Computed values

## hydroxylated monoclinic ZrO2(-111), with 4.5 bridging OH per nm², reaction O-H* + HfCl4 → O-HfCl3* + HCl, 1.33 nm² cell
r2SCAN+rVV10 results
final-state (FS) bond length of the new Hf–O bond: 1.86 angstrom

## cubic Y2O3, Au interstitial defect
r2SCAN with HSE06 band edges results
remark: a lower state may be missing; spin-orbit coupling matters here, and is left out; less sure for a partly filled d or f shell; the carriers may be the host's own; an unsure finite-size correction; the host's gap may be too narrow
charge-state transition level (+3/+1) referenced to the VBM: 1.18 eV
charge-state transition level (+3/+1) under the CBM: 4.48 eV

## AlMe2Cl adsorbed on fluorinated bixbyite In2O3(111), with 3.4 bridging F per nm², undissociated, 0.56 molecules/nm²
HSE06-D3//r2SCAN+rVV10 results
remark: not checked against measurements; counts from the monomer, though the vapour can be largely dimers; at best metastable, as a reacted form is lower in r2SCAN+rVV10
E_ads (negative for stable adsorption): -2.50 eV

## corundum (Al2O3), Sb substitutional on Al, net charge -2 e
r2SCAN results
average Bader charge of 3 O atoms 2.1 Å from the defect center: -1.60 e
Bader charge on a single Al atom at 2.7 Å from the defect centre: 2.46 e
average Bader charge of 3 O atoms 2.8 Å from the defect center: -1.65 e
average Bader charge of 3 O atoms 2.9 Å from the defect center: -1.70 e
average Bader charge of 5 Al atoms 3.0 Å from the defect center: 2.51 e
Bader charge on a single Al atom at 3.2 Å from the defect centre: 2.52 e

## CHCC adsorbate on Al3Ta(110), Al-terminated
r2SCAN+rVV10//rev-vdW-DF2 results
remark: the same calculation in rev-vdW-DF2 missed its lab check
ΔE_form (ref. CH4(g) and H2(g)): 4.53 eV

## slab model of the orthorhombic Pca21 HfO2 (011) surface (free-standing, 8 cation layers), polar axis along c, 3 O per surface replaced by 2 F each, per 37 Å² cell
r2SCAN+rVV10 results
remark: not checked against measurements
mean QTAIM charge of the cations in cation plane 7 from the surface at the positive end of the polarization: 2.71 e
mean QTAIM charge of the cations in cation plane 8 from the surface at the positive end of the polarization: 2.71 e

## reaction Mo((CH3)3CNH)(NH)* + H* → Mo(NH)* + (CH3)3CNH2* on Mo/N-terminated β-Mo2N(001)
harmonic transition-state theory on rev-vdW-DF2 results
remark: this method missed its lab check on barriers; the program warned about an electronic state; only an estimate, as no saddle converged
log10 of the reverse reaction rate per site in s⁻¹ at unit coverages and 300 °C: 4.9

## amorphous TiO2 with 4.1 OH per nm², reaction C4H9S* → C4H8 + S* + H* at a full inhibitor layer of butanethiol (bound by BuSH + OH* → C4H9S* + H2O; 2.7 per nm²), 1.46 nm² cell
transition-state theory on HSE06-D3(BJ)//r2SCAN+rVV10 results
remark: r2SCAN+rVV10 missed its lab check on layers' densities and losses; one patch of a glass that a learned potential made; with estimated vibrations
log10(k_f/s⁻¹) at 250 °C: -9.2

## 3C-SiC, Hf substitutional on C, under the most favourable growth conditions for the dopant, Δμ_Hf = -1.65 eV and Δμ_C = -0.52 eV relative to the elemental phases
r2SCAN with HSE06 band edges results
remark: not converged with the cell's size; an unsure finite-size correction; not checked against measurements
defect formation energy ΔH_D,q (q = +4, E_F = E_V): 6.63 eV
defect formation energy ΔH_D,q (q = +3, E_F = E_V): 6.69 eV

## aniline adsorbed on bare RuAl(110), undissociated, 1.00 molecules/nm²
r2SCAN+rVV10 results
net charge of the adsorbed species by Bader partitioning: -0.61 e
adsorbate-induced work-function shift, Δφ: -1.24 eV

## orthorhombic Rh2Si (rhodium silicide) [Pnma], (0 1 1) surface plane, outer planes as cut: Rh2/Rh2/Si2/Si2 at depths of 0.0/0.9/1.1/2.1 Å, axes: 5.5 × 3.9 × 7.4 Å
optB88-vdW//rev-vdW-DF2 results
remark: not checked against measurements
specific surface energy: 2.3 J m⁻²

## α-quartz SiO2 [P3221], vacancy of O next to a vacancy of O, charge +1, spin 1/2, about C1 symmetry, nucleus: Si with 3 O at 1.62 to 1.64 Å and 1 Si at 2.41 Å, 2.41 Å from the atom with the most spin
PBEsol on HSE06 geometries results
remark: this charge is never the stable one
integrated spin magnetization in the atom's Voronoi volume: 0.120 electrons

## free-standing fluorite (Fm-3m) CeO2(110) slab with 8 cation layers, clean surface
PBEsol on r2SCAN+rVV10 geometries results
remark: not checked against measurements
specific surface energy (mean of both faces): 1.2 J m⁻²
energy relative to the bulk cubic (fluorite, Fm-3m) phase: 375.1 meV per cation
absolute vacuum-level difference between the two surfaces: 0.00 eV

## (MeCp)Ir(CHD)/O2 thermal ALD process for Ir on Ir(111), doses: 10 Pa for 2 s then 100 Pa for 10 s, with 5 s purges, chd: 1,3-cyclohexadiene
a mean-field microkinetic model on rev-vdW-DF2 (worse than guessing on published processes) results
remark: this model missed its lab check; the model has no sink for the precursor's carbon, so any that stays limits growth; self-limited growth, with solid C favoured; not yet steady
net Ir GPC at 200 °C: 0.46 atoms/nm²

## vitreous GeS2, one Ar atom, at the limiting aperture of a single model cell, centered 2.48 Å from the closest atom of the undeformed glass, with a nearest contact of 3.02 Å from diffusant Ar to network S
r2SCAN+rVV10 results
remark: not checked against measurements; a learned potential made the glass; the top is approximate, as no saddle converged
percolation barrier for permeation through the glass, measured from the free gas: 0.70 eV
diffusion barrier (highest point on the lowest-barrier path through the glass, relative to the lowest-energy site): 0.88 eV
zero-point contribution to the permeation barrier: 0.02 eV

## gas-phase dissociation SiMe(SiH3) → Si(SiH3) + CH3
PBE0-D3(BJ)//ωB97X-D3(BJ) results
remark: not checked against measurements
ΔE_diss(0 K): 2.98 eV